Computed values

* CdHgMgO3 (Cc): revTPSS (remark: doubtful: it includes the strain energy of another functional's geometry) energy of mixing from Hg2MgO3 and Cd2MgO3 in the Cmc21 structure -2.449 meV/atom